First-principles data

compound; system; theory; remark; thermodynamic charge-state transition energy (+4/+3) measured from the valence band top of amorphous In2O3 [eV]; thermodynamic charge-state transition energy (+3/-1) measured from the valence band top of amorphous In2O3 [eV]
near-interfacial V_O defect with one N atom added, a-HfO2 on a-In2O3; 1.3 Å into the amorphous In2O3 from interface 1; r²SCAN; "one site in one model; one charge is only metastable; the glass itself may hold the carrier; includes a wider rearrangement of the stack; an unsure charge correction; the same calculation in HSE06 missed its lab check"; 1.23; 1.65